Relaxed structures from a DFT study of an O vacancy near the interface of amorphous SiO2 on β-Ga2O3(-201)

They can include metastable forms and reference structures, such as a clean host or a free molecule. Learned potentials proposed many of the starting structures, and made any amorphous part.

A periodic cell (Ga60O155Si33, charge +2), relaxed in HSE06:
248
Lattice="10.5862 0 0 0.3246 10.5813 0 0 0 27.0751" pbc="T T T"
Ga 2.055 4.334 0.236
Ga 4.001 6.866 0.304
Ga 7.944 0.543 0.354
Ga 10.223 2.783 0.801
O 9.732 1.035 0.901
O 3.431 5.18 0.886
O 8.025 9.346 0.923
O 5.712 7.175 0.967
O 1.397 2.95 1.135
O 9.457 6.445 1.05
O 2.1 0.357 1.231
Ga 6.337 8.825 1.337
O 10.785 8.896 1.285
O 6.873 1.596 1.376
O 2.889 8.009 1.371
O 4.061 2.397 1.48
O 8.959 3.842 1.459
O 6.22 4.483 1.505
O 5.1 10.1 1.503
Ga 0.111 0.094 2.337
Ga 5.264 1.188 2.342
Ga 7.347 3.18 2.251
Ga 4.515 4.051 2.317
Ga 8.989 8.523 2.349
Ga 6.424 6.109 2.4
Ga 3.497 9.631 2.399
Ga 2.459 2.055 2.47
Ga 1.354 7.754 2.524
Ga 9.475 5.371 2.556
O 7.175 7.973 2.979
O 0.735 1.568 3.3
O 10.107 7.278 3.334
O 9.5 10.059 3.313
O 2.934 3.639 3.436
O 4.947 5.655 3.422
O 1.685 9.413 3.381
O 3.488 0.739 3.478
O 5.736 2.842 3.461
O 10.708 4.367 3.512
O 7.857 5.353 3.457
O 2.206 6.453 3.538
O 6.348 0.054 3.6
O 8.504 2.27 3.583
O 4.494 8.501 3.614
Ga 7.976 0.623 4.198
Ga 10.17 2.706 4.209
Ga 1.785 4.786 4.226
Ga 3.892 6.881 4.232
Ga 6.132 9.03 4.274
Ga 3.406 0.944 5.345
Ga 5.575 3.073 5.293
Ga 7.738 5.237 5.343
Ga 9.933 7.333 5.286
Ga 1.524 9.469 5.315
O 1.055 7.753 5.743
O 7.281 3.537 5.814
O 9.478 5.627 5.763
O 3.23 9.831 5.824
O 5.102 1.387 5.854
O 8.71 8.516 5.946
O 0.018 0.075 6.019
O 7.872 0.733 6.047
O 10.079 2.844 6.04
O 1.64 4.916 6.05
O 6.54 6.431 6.001
O 2.233 2.145 6.076
O 4.411 4.247 6.073
O 3.774 7.006 6.054
O 5.983 9.155 6.077
Ga 9.355 10.057 7.05
Ga 0.671 1.588 7.114
Ga 8.265 2.475 7.099
Ga 2.87 3.669 7.127
Ga 10.477 4.56 7.103
Ga 5.01 5.793 7.092
Ga 2.057 6.673 7.085
Ga 7.169 7.933 7.099
Ga 4.21 8.814 7.144
Ga 6.068 0.375 7.161
O 0.486 6.117 8.048
O 9.472 1.255 8.087
O 6.739 1.902 8.149
O 1.073 3.334 8.142
O 8.909 3.997 8.104
O 3.232 5.416 8.1
O 5.396 7.542 8.069
O 2.635 8.223 8.058
O 7.594 9.681 8.06
O 4.823 10.371 8.102
O 8.243 6.81 8.226
O 10.408 8.943 8.187
O 1.693 0.484 8.296
O 6.084 4.721 8.279
O 3.907 2.608 8.357
Ga 9.91 7.296 8.831
Ga 7.742 5.172 8.914
Ga 1.484 9.403 8.868
Ga 3.353 0.954 8.989
Ga 5.569 3.087 8.98
Ga 9.34 1.332 9.959
Ga 3.111 5.516 9.983
Ga 5.25 7.653 9.963
Ga 7.426 9.799 9.968
Ga 0.941 3.422 10.051
O 6.989 8.057 10.338
O 9.164 10.217 10.342
O 4.815 5.941 10.434
O 0.423 1.755 10.545
O 2.631 3.86 10.586
O 2.004 6.764 10.738
O 9.807 7.3 10.666
O 4.165 8.908 10.657
O 1.296 9.404 10.683
O 5.973 0.358 10.801
O 3.135 1.14 10.788
O 5.626 3.243 10.82
O 7.658 5.202 10.768
O 10.342 4.573 10.914
O 8.311 2.278 11.268
Ga 7.95 7.037 11.608
Ga 10.206 9.168 11.608
Ga 0.479 6.178 11.691
Ga 2.683 8.359 11.735
Ga 5.714 4.917 11.819
Ga 1.474 0.702 11.916
Ga 6.418 1.831 11.968
Ga 3.524 2.8 12.035
Ga 8.754 4.134 11.989
Ga 4.65 10.448 11.953
O 8.6 8.669 12.405
O 10.355 0.175 12.612
O 6.339 6.488 12.594
O 2.924 9.996 12.667
O 4.752 1.584 12.763
O 4.17 4.423 12.827
O 0.674 7.863 12.82
O 1.905 2.31 12.918
O 8.955 5.958 12.93
Ga 9.111 1.409 12.981
O 1.414 5.149 12.994
O 3.64 7.27 12.983
O 6.973 3.699 13.162
O 5.686 9.364 13.154
O 7.464 0.738 13.336
O 9.683 3.105 13.339
Ga 7.457 9.509 13.535
Ga 3.073 5.69 13.616
Ga 0.834 3.548 13.748
Ga 5.364 7.638 13.715
Si 8.41 6.577 14.415
O 7.379 7.846 14.497
Si 0.552 7.889 14.46
Si 6.986 3.873 14.826
O 0.861 9.385 14.942
O 1.654 6.85 15.036
O 9.768 7.235 15.03
O 7.799 5.256 15.149
O 0.75 4.198 15.449
O 4.822 7.258 15.401
O 7.656 2.554 15.508
O 5.5 3.992 15.489
O 9.282 0.432 15.605
O 3.146 5.169 15.648
Si 1.508 5.502 15.958
Si 0.502 10.456 16.097
O 1.175 1.148 16.29
Si 8.121 1.288 16.396
O 3.249 2.81 16.415
Si 4.191 4.112 16.41
Si 4.868 8.045 16.768
O 3.915 9.378 16.846
O 6.887 0.362 16.897
O 6.397 8.498 17.126
Si 2.147 2.011 17.289
O 0.957 5.955 17.375
O 0.52 9.575 17.437
O 8.929 1.751 17.702
O 4.504 4.595 17.929
O 4.285 7.156 18.011
Si 6.767 9.8 17.996
O 3.063 1.074 18.2
O 8.143 4.167 18.2
O 1.329 2.958 18.323
Si 3.83 10.126 18.291
O 9.177 6.444 18.742
Si 4.9 5.917 18.822
O 6.501 6.127 18.833
Si 0.209 6.287 18.774
O 5.383 10.135 18.826
Si 8.493 2.749 18.873
Si 1.012 9.228 18.938
O 8.005 9.524 19.014
Si 7.934 5.481 19.121
O 2.595 9.484 19.149
O 0.791 7.677 19.298
O 7.125 2.223 19.57
Si 0.67 3.457 19.723
O 0.593 5.069 19.748
O 10.555 10.102 19.838
O 9.765 2.841 19.863
O 4.343 5.896 20.35
Si 9.008 9.798 20.259
O 7.934 4.987 20.664
O 1.486 3.056 21.044
O 8.085 0.431 21.122
Si 6.966 1.575 21.05
O 5.48 0.971 21.259
O 9.122 8.565 21.313
O 3.323 10.315 21.755
Si 4.438 5.579 21.949
Si 7.336 4.348 22.024
O 7.382 2.733 22.098
Si 4.174 0.819 22.191
O 5.771 4.701 22.179
O 3.541 2.276 22.364
Si 2.358 3.35 22.36
O 3.073 4.798 22.372
O 0.907 8.814 22.564
Si 9.846 8.677 22.755
Si 2.196 9.785 22.845
O 4.6 6.839 22.975
O 8.278 4.941 23.193
O 1.248 0.578 23.407
O 9.328 10.03 23.507
O 9.31 7.388 23.589
O 4.691 0.387 23.663
O 1.422 3.143 23.714
O 3.107 9.158 24.026
Si 8.307 6.231 24.149
Si 0.95 1.762 24.42
O 6.774 6.594 24.445
Si 5.242 7.111 24.46
Si 4.441 9.855 24.654
O 5.506 8.681 24.831
Si 9.019 0.23 24.905
O 9.982 1.571 24.852
O 8.921 5.801 25.585
O 4.243 6.565 25.613
O 7.688 0.72 25.651
O 1.757 1.6 25.856
O 9.856 9.641 25.954
O 4.096 10.537 26.094
O 0.478 7.278 26.299
O 1.77 9.557 26.288
Si 2.304 0.284 26.663
O 0.393 4.696 26.709
Si 10.052 6.055 26.655
Si 0.421 8.838 26.691

A periodic cell (Ga60O155Si33, charge +1, net moment 1 μB), relaxed in HSE06:
248
Lattice="10.5862 0 0 0.3246 10.5813 0 0 0 27.0751" pbc="T T T"
Ga 3.045 3.587 0.055
Ga 8.026 0.611 0.369
Ga 4.029 6.745 0.362
Ga 10.376 3.016 0.627
O 9.793 1.185 0.842
O 8.057 9.399 0.914
O 3.557 5.111 1.045
O 5.745 7.199 0.994
O 1.548 3.029 1.102
O 9.304 6.449 1.102
O 2.043 0.305 1.205
Ga 6.369 8.861 1.303
O 10.789 8.856 1.266
O 6.888 1.63 1.372
O 4.067 2.49 1.431
O 2.942 7.977 1.403
O 5.12 10.138 1.495
O 6.312 4.513 1.582
O 9.069 3.788 1.661
Ga 0.135 0.178 2.233
Ga 5.283 1.218 2.339
Ga 7.417 3.178 2.274
Ga 9.049 8.504 2.286
Ga 4.573 4.162 2.418
Ga 6.514 6.163 2.425
Ga 3.507 9.64 2.369
Ga 2.421 2.158 2.51
Ga 1.404 7.752 2.523
Ga 9.515 5.371 2.596
O 7.22 8.023 2.977
O 9.544 10.083 3.246
O 0.757 1.579 3.332
O 10.172 7.288 3.343
O 3.506 0.807 3.424
O 1.718 9.425 3.366
O 5.721 2.849 3.461
O 7.917 5.439 3.536
O 5.063 5.716 3.523
O 6.369 0.093 3.613
O 3.022 3.636 3.553
O 0.169 4.411 3.608
O 2.262 6.484 3.596
O 4.517 8.561 3.632
O 8.485 2.275 3.675
Ga 8.026 0.592 4.194
Ga 10.176 2.735 4.19
Ga 3.942 6.935 4.248
Ga 1.843 4.814 4.251
Ga 6.172 9.057 4.26
Ga 3.422 0.977 5.303
Ga 5.591 3.091 5.294
Ga 9.967 7.343 5.272
Ga 1.545 9.49 5.273
Ga 7.764 5.263 5.378
O 7.286 3.564 5.847
O 9.499 5.661 5.83
O 1.073 7.787 5.776
O 3.243 9.873 5.818
O 5.11 1.409 5.859
O 0.042 0.08 6.025
O 10.096 2.857 6.049
O 8.742 8.524 5.955
O 7.89 0.724 6.055
O 2.259 2.162 6.088
O 4.443 4.267 6.104
O 1.677 4.944 6.085
O 6.57 6.447 6.056
O 3.806 7.047 6.078
O 6.011 9.174 6.074
Ga 9.383 10.062 7.045
Ga 6.091 0.384 7.143
Ga 0.693 1.6 7.097
Ga 8.294 2.485 7.087
Ga 2.894 3.69 7.13
Ga 10.506 4.575 7.113
Ga 5.035 5.818 7.111
Ga 2.079 6.699 7.094
Ga 7.195 7.953 7.109
Ga 4.228 8.836 7.129
O 9.492 1.263 8.088
O 8.934 4.001 8.127
O 3.262 5.443 8.118
O 0.522 6.127 8.089
O 5.416 7.573 8.087
O 2.661 8.248 8.076
O 7.612 9.69 8.071
O 4.847 10.387 8.106
O 6.763 1.909 8.152
O 1.095 3.347 8.152
O 10.418 8.966 8.218
O 1.703 0.51 8.311
O 6.1 4.743 8.312
O 8.258 6.835 8.264
O 3.923 2.631 8.376
Ga 9.934 7.309 8.838
Ga 7.768 5.183 8.918
Ga 1.503 9.425 8.868
Ga 3.372 0.97 8.982
Ga 5.594 3.095 8.977
Ga 9.35 1.35 9.946
Ga 0.954 3.438 10.047
Ga 3.127 5.536 9.987
Ga 5.263 7.677 9.964
Ga 7.433 9.821 9.962
O 6.995 8.087 10.372
O 9.164 10.245 10.37
O 4.824 5.971 10.459
O 0.423 1.778 10.563
O 2.637 3.884 10.602
O 9.822 7.319 10.68
O 4.18 8.926 10.678
O 1.31 9.425 10.691
O 5.982 0.374 10.812
O 3.145 1.154 10.788
O 5.633 3.257 10.825
O 7.671 5.218 10.779
O 2.024 6.782 10.756
O 10.359 4.589 10.925
O 8.319 2.297 11.265
Ga 7.965 7.051 11.613
Ga 10.218 9.182 11.611
Ga 0.496 6.194 11.694
Ga 2.696 8.377 11.745
Ga 5.727 4.933 11.821
Ga 1.485 0.714 11.911
Ga 6.422 1.85 11.972
Ga 3.534 2.814 12.029
Ga 8.768 4.152 11.988
Ga 4.66 10.463 11.955
O 8.624 8.675 12.432
O 10.37 0.187 12.623
O 6.356 6.497 12.614
O 2.934 10.014 12.678
O 4.758 1.599 12.77
O 4.182 4.436 12.836
O 0.684 7.87 12.831
Ga 9.118 1.424 12.95
O 1.917 2.322 12.921
O 8.959 5.966 12.942
O 1.422 5.166 13.009
O 3.646 7.289 13.004
O 6.971 3.707 13.168
O 5.693 9.381 13.171
O 7.475 0.754 13.334
O 9.687 3.117 13.34
Ga 7.467 9.525 13.535
Ga 3.085 5.7 13.619
Ga 0.84 3.556 13.741
Ga 5.376 7.65 13.724
Si 8.404 6.586 14.419
Si 0.547 7.892 14.467
O 7.381 7.863 14.51
Si 6.977 3.882 14.828
O 0.85 9.391 14.945
O 9.765 7.236 15.04
O 1.649 6.862 15.059
O 7.788 5.267 15.156
O 0.747 4.198 15.447
O 4.83 7.248 15.408
O 7.644 2.563 15.511
O 5.491 3.996 15.498
O 9.261 0.427 15.616
O 3.138 5.173 15.663
Si 1.496 5.504 15.963
Si 0.485 10.459 16.096
O 1.157 1.152 16.28
Si 8.101 1.292 16.393
O 3.239 2.812 16.426
Si 4.182 4.115 16.42
Si 4.862 8.036 16.773
O 3.906 9.368 16.841
O 6.861 0.368 16.887
O 6.388 8.496 17.137
Si 2.125 2.012 17.285
O 0.926 5.94 17.379
O 0.507 9.577 17.435
O 8.899 1.76 17.703
O 4.499 4.594 17.939
O 4.274 7.152 18.016
Si 6.75 9.809 17.994
O 3.032 1.063 18.194
O 8.08 4.164 18.232
O 1.296 2.951 18.315
Si 3.81 10.119 18.284
Si 4.876 5.915 18.844
Si 10.773 6.272 18.784
O 9.152 6.42 18.773
O 5.363 10.141 18.817
Si 8.452 2.741 18.883
O 6.475 6.136 18.887
Si 0.994 9.22 18.936
O 7.992 9.548 19.007
O 2.58 9.467 19.139
Si 7.902 5.471 19.17
O 0.767 7.669 19.289
O 7.093 2.191 19.578
Si 0.642 3.441 19.722
O 0.583 5.055 19.754
O 10.544 10.101 19.834
O 9.73 2.842 19.86
Si 8.997 9.796 20.258
O 4.288 5.887 20.356
O 7.909 4.972 20.71
O 1.452 3.009 21.029
O 8.087 0.428 21.132
Si 6.939 1.546 21.062
O 5.47 0.903 21.261
O 9.1 8.536 21.273
O 3.316 10.256 21.729
Si 4.37 5.562 21.961
O 7.311 2.714 22.108
Si 7.288 4.331 22.067
Si 4.149 0.771 22.179
O 5.724 4.712 22.188
O 3.521 2.233 22.309
Si 2.323 3.292 22.352
O 3.022 4.744 22.351
O 0.883 8.761 22.517
Si 9.824 8.606 22.723
Si 2.157 9.75 22.803
O 4.454 6.824 22.985
O 1.178 0.55 23.293
O 8.23 4.87 23.259
O 9.324 7.282 23.507
O 9.258 9.918 23.502
O 4.646 0.371 23.665
O 1.393 3.069 23.694
O 3.045 9.168 24.019
Si 8.241 6.232 24.13
O 6.705 6.657 24.213
Si 0.862 1.691 24.36
Si 5.173 7.095 24.443
O 9.882 1.52 24.712
Si 4.382 9.846 24.659
O 5.425 8.661 24.839
Si 8.983 0.153 24.884
O 7.672 0.634 25.666
O 8.66 5.987 25.656
O 4.297 6.49 25.652
O 1.595 1.41 25.809
O 9.925 9.613 25.923
O 4.036 10.534 26.093
O 0.363 7.134 26.339
O 1.809 9.336 26.312
Si 2.209 0.15 26.641
O 10.573 4.51 26.641
Si 9.869 5.941 26.694
Si 0.399 8.698 26.674

A periodic cell (Ga60O155Si33, charge +1, net moment 1 μB), relaxed in HSE06:
248
Lattice="10.5862 0 0 0.3246 10.5813 0 0 0 27.0751" pbc="T T T"
Ga 8.005 0.598 0.368
Ga 3.999 6.8 0.367
Ga 10.315 2.963 0.725
O 9.776 1.154 0.86
O 8.048 9.386 0.911
O 3.387 5.185 1.006
O 5.726 7.197 0.981
O 1.489 3 1.113
O 9.352 6.47 1.079
O 2.073 0.33 1.215
Ga 6.361 8.85 1.317
O 10.789 8.883 1.277
O 6.897 1.619 1.378
O 2.917 8.017 1.408
O 4.096 2.414 1.476
O 6.241 4.513 1.517
O 5.119 10.12 1.511
O 8.979 3.844 1.561
Ga 0.132 0.165 2.272
Ga 5.281 1.218 2.336
Ga 7.357 3.197 2.268
Ga 4.491 4.113 2.267
Ga 9.024 8.527 2.311
Ga 2.469 2.12 2.441
Ga 6.449 6.136 2.41
Ga 3.509 9.65 2.398
Ga 1.386 7.764 2.531
Ga 9.482 5.384 2.581
O 7.201 8.011 2.977
O 0.765 1.585 3.315
O 10.136 7.293 3.34
O 9.525 10.09 3.266
O 1.691 9.431 3.379
O 3.486 0.763 3.456
O 5.76 2.861 3.456
O 2.993 3.629 3.505
O 7.87 5.407 3.498
O 4.987 5.681 3.458
O 6.359 0.089 3.615
O 8.505 2.29 3.633
O 0.138 4.403 3.56
O 2.222 6.487 3.595
O 4.505 8.538 3.64
Ga 8.004 0.627 4.185
Ga 10.188 2.724 4.192
Ga 1.821 4.796 4.216
Ga 3.919 6.907 4.237
Ga 6.154 9.054 4.261
Ga 3.407 0.972 5.311
Ga 5.576 3.099 5.269
Ga 9.95 7.345 5.273
Ga 1.531 9.491 5.286
Ga 7.745 5.255 5.356
O 7.273 3.564 5.842
O 9.48 5.655 5.8
O 1.055 7.787 5.775
O 3.226 9.867 5.835
O 5.094 1.419 5.859
O 0.027 0.085 6.026
O 7.878 0.737 6.048
O 10.087 2.858 6.043
O 6.553 6.447 6.031
O 8.726 8.526 5.953
O 2.243 2.159 6.089
O 4.428 4.267 6.092
O 1.656 4.935 6.058
O 3.79 7.036 6.068
O 5.997 9.176 6.074
Ga 9.366 10.066 7.039
Ga 6.075 0.39 7.137
Ga 0.68 1.601 7.101
Ga 8.276 2.488 7.083
Ga 2.881 3.688 7.116
Ga 10.492 4.573 7.096
Ga 5.021 5.813 7.096
Ga 2.066 6.692 7.079
Ga 7.18 7.952 7.098
Ga 4.215 8.832 7.13
O 9.478 1.266 8.085
O 1.08 3.348 8.147
O 8.922 4.004 8.116
O 3.243 5.436 8.106
O 0.504 6.126 8.068
O 5.405 7.566 8.077
O 2.649 8.237 8.073
O 7.601 9.694 8.063
O 4.837 10.385 8.107
O 6.752 1.909 8.154
O 8.244 6.832 8.25
O 10.405 8.966 8.211
O 1.69 0.507 8.311
O 6.086 4.744 8.303
O 3.908 2.632 8.371
Ga 9.92 7.308 8.825
Ga 7.755 5.182 8.909
Ga 1.492 9.419 8.862
Ga 3.36 0.97 8.977
Ga 5.58 3.096 8.969
Ga 9.34 1.347 9.942
Ga 0.944 3.434 10.04
Ga 3.115 5.531 9.975
Ga 5.254 7.673 9.956
Ga 7.423 9.819 9.954
O 4.811 5.966 10.45
O 6.987 8.083 10.362
O 9.154 10.242 10.365
O 0.413 1.775 10.559
O 2.626 3.881 10.597
O 2.014 6.777 10.749
O 9.812 7.314 10.668
O 4.172 8.921 10.672
O 1.301 9.42 10.685
O 5.974 0.368 10.811
O 3.137 1.152 10.784
O 5.622 3.254 10.819
O 7.66 5.214 10.771
O 10.347 4.585 10.918
O 8.31 2.293 11.262
Ga 7.957 7.047 11.604
Ga 10.209 9.179 11.603
Ga 0.485 6.19 11.685
Ga 2.688 8.372 11.737
Ga 5.717 4.93 11.81
Ga 1.478 0.709 11.905
Ga 6.415 1.846 11.968
Ga 3.527 2.808 12.02
Ga 8.758 4.147 11.982
Ga 4.653 10.458 11.95
O 8.617 8.668 12.424
O 10.362 0.181 12.619
O 6.347 6.491 12.606
O 2.927 10.008 12.671
O 4.751 1.594 12.766
O 4.177 4.43 12.829
O 0.677 7.865 12.823
Ga 9.111 1.418 12.945
O 1.911 2.316 12.916
O 8.953 5.962 12.933
O 1.413 5.161 12.999
O 3.639 7.285 12.998
O 6.969 3.699 13.165
O 5.685 9.375 13.168
O 7.469 0.748 13.333
O 9.681 3.112 13.335
Ga 7.46 9.519 13.527
Ga 3.077 5.694 13.604
Ga 0.833 3.55 13.733
Ga 5.369 7.644 13.718
Si 8.402 6.581 14.412
Si 0.546 7.885 14.459
O 7.378 7.856 14.504
Si 6.98 3.874 14.825
O 0.855 9.381 14.942
O 1.648 6.853 15.046
O 9.764 7.231 15.032
O 7.791 5.259 15.15
O 0.749 4.191 15.441
O 4.831 7.246 15.406
O 7.647 2.555 15.511
O 5.496 3.991 15.497
O 9.268 0.42 15.61
O 3.14 5.167 15.655
Si 1.5 5.496 15.953
Si 0.491 10.452 16.091
O 1.165 1.144 16.277
Si 8.109 1.283 16.391
O 3.245 2.805 16.419
Si 4.184 4.111 16.414
Si 4.867 8.032 16.771
O 3.914 9.366 16.841
O 6.874 0.357 16.894
O 6.394 8.488 17.138
Si 2.133 2.005 17.279
O 0.937 5.937 17.369
O 0.514 9.573 17.434
O 8.914 1.746 17.7
O 4.496 4.59 17.936
O 4.279 7.149 18.016
Si 6.76 9.798 17.998
O 3.041 1.06 18.192
O 8.101 4.151 18.213
O 1.307 2.949 18.308
Si 3.82 10.115 18.284
O 9.159 6.42 18.748
Si 4.885 5.909 18.837
Si 0.193 6.27 18.769
O 5.372 10.134 18.82
Si 8.468 2.731 18.876
O 6.486 6.122 18.86
Si 1.003 9.215 18.932
O 7.998 9.526 19.016
Si 7.915 5.463 19.142
O 2.588 9.464 19.139
O 0.775 7.663 19.283
O 7.109 2.186 19.574
Si 0.652 3.442 19.713
O 0.582 5.054 19.742
O 10.552 10.087 19.837
O 9.745 2.833 19.856
Si 9.007 9.779 20.264
O 4.318 5.887 20.358
O 7.925 4.963 20.681
O 1.468 3.027 21.022
O 8.098 0.415 21.13
Si 6.958 1.539 21.059
O 5.487 0.903 21.265
O 9.117 8.53 21.295
O 3.332 10.25 21.736
Si 7.317 4.322 22.041
Si 4.41 5.554 21.96
O 7.353 2.706 22.099
Si 4.162 0.773 22.178
O 5.752 4.684 22.173
O 3.534 2.236 22.288
Si 2.345 3.302 22.342
O 3.052 4.753 22.357
O 0.9 8.756 22.544
Si 9.837 8.618 22.746
Si 2.184 9.738 22.821
O 4.548 6.804 22.993
O 8.258 4.889 23.217
O 1.216 0.541 23.318
O 9.294 9.953 23.503
O 9.311 7.317 23.557
O 4.649 0.388 23.67
O 1.412 3.077 23.682
O 3.084 9.144 24.022
Si 8.285 6.197 24.158
Si 0.916 1.695 24.373
O 6.749 6.581 24.386
Si 5.219 7.093 24.47
Si 4.42 9.836 24.655
O 9.94 1.528 24.755
O 5.498 8.671 24.787
Si 9.01 0.177 24.894
O 8.843 5.813 25.617
O 7.693 0.668 25.657
O 4.264 6.565 25.655
O 1.691 1.465 25.804
O 9.909 9.614 25.931
O 4.084 10.498 26.101
O 0.43 7.19 26.334
O 1.807 9.423 26.304
Si 2.272 0.201 26.654
Si 9.979 5.982 26.711
Si 0.423 8.758 26.689
O 0.244 4.596 26.8
Ga 2.315 4.137 26.94
